Simulation summary

At the TM level, Y2Rh5P2 (P4/mmm) (remark: doubtful: it includes the strain energy of another functional's geometry) shows a formation energy of -0.99 eV per atom.
According to PBEsol, orthorhombic Fe3 Ge4 Mn1 Y2 (C222) has a formation energy of -0.53 eV per atom.